Computed values

When ThRu3Si2 in P6/mmm, No. 191 (under biaxial strain of +3% in the (11-20) plane, other dimensions fixed) is calculated with AM05, the computed band gap is 0.00 eV.